Computed values

PbS3 (P2_1/m), (102) face | r2SCAN+rVV10 | surface energy: 0.25 J/m2
InNi2YO7 (P4_122), (112) face, no spin | r2SCAN+U (remark: may be polar) | surface energy: 1.95 J/m2
HgScHo (Pnma), (112) face | DFT (PBEsol) | surface energy: 1.35 J/m2
Cd3SiAs6 (Pnn2), (110) face | r2SCAN+rVV10 | surface energy: 0.64 J/m2
Cu2HgSnTe4 (I-4), (116) surface | r2SCAN+rVV10 | surface energy: 0.49 J/m2
HgMg2 (P6_222), (11-20) face | DFT (r2SCAN) | surface energy: 0.65 J/m2
Zr2Se5S (Pm), (10-3) surface | r2SCAN+rVV10 | surface energy: 0.32 J/m2
AlFe2MgN4 (I-4), (123) face | DFT (r2SCAN) | surface energy: 1.78 J/m2
HfAl2S4 (P3m1), (0001) face | r2SCAN+rVV10 | surface energy: 0.13 J/m2
BaSrV2O6 (P63/mmc), (11-20) surface | DFT (r2SCAN) | surface energy: 0.84 J/m2
GeO2 (Pmn21), (031) surface | DFT (r2SCAN) (remark: may be polar) | surface energy: 1.28 J/m2
In3Br4 (Pm-3m), (110) face | r2SCAN+rVV10 | surface energy: 0.09 J/m2
ordered In0.875Al0.125Sb (F-43m), (311) face | r2SCAN+rVV10 | surface energy: 0.65 J/m2
LiIn2GaF6 (Fm-3m), (110) surface | DFT (r2SCAN) | surface energy: 0.17 J/m2
Pd6FeGd (Fm-3m), (100) face | DFT (r2SCAN) | surface energy: 1.61 J/m2
Ga3RhRu3Nb (R-3m), (10-11) face | DFT (PBEsol) | surface energy: 2.09 J/m2